compound, theory, n-SBH [eV]
fluorite-type CeO2(111) covered by Bi(0001), r2SCAN+rVV10 with HSE06 band edges, 0.95